Computed values

DFT (r2SCAN) gives GaNi2Tb6 (Immm, No. 71) a NN Ni–Ni separation of 2.43 Å, a nearest-neighbour bond length d(Tb–Ni) of 2.70 Å and a nearest-neighbour bond length d(Tb–Ga) of 2.99 Å. DFT (r2SCAN) gives AgH6Rb2Rh (P-3m1, No. 164) a nearest-neighbour bond length d(Rh–H) of 1.67 Å, a nearest-neighbour bond length d(Ag–H) of 2.19 Å and a nearest-neighbour bond length d(Rb–H) of 3.01 Å. DFT (r2SCAN) predicts that C3Ge2N3Zr8 (P-3m1, No. 164) has a nearest-neighbour bond length d(Zr–C) of 2.26 Å, a nearest-neighbour bond length d(Zr–N) of 2.28 Å and a nearest-neighbour bond length d(Zr–Ge) of 2.87 Å. r2SCAN+rVV10 gives Bi2Mg5 (C2/c, No. 15) a nearest-neighbour bond length d(Mg–Bi) of 3.02 Å. DFT (r2SCAN) gives InNb2Ta (P4/mmm, No. 123) a nearest-neighbour bond length d(Nb–In) of 2.90 Å and a nearest-neighbour bond length d(Ta–Nb) of 2.90 Å. DFT (r2SCAN) predicts that AuPt4Pu (F-43m, No. 216) has a NN Pt–Pt separation of 2.66 Å, a nearest-neighbour bond length d(Pt–Au) of 3.13 Å and a nearest-neighbour bond length d(Pu–Pt) of 3.13 Å. r2SCAN+rVV10 predicts that Ta5S8 (C2/m) has a nearest-neighbour bond length d(Ta–S) of 2.43 Å. r2SCAN+U gives NiO6Pb2Te (Fm-3m, No. 225) a nearest-neighbour bond length d(Te–O) of 1.92 Å, a nearest-neighbour bond length d(Ni–O) of 2.06 Å and a nearest-neighbour bond length d(Pb–O) of 2.82 Å.